Simulation summary

1. ordered Mo0.5W0.5S2 (P-6m2, hexagonal), substitutional vanadium impurity at the molybdenum site, 1 in 4: PBE+D3(BJ) substitution energy 0.1 eV
2. (11-20) ilmenite magnesium metastannate surface, 5.3 Å film: PBE ionization potential (IP) 6.8 eV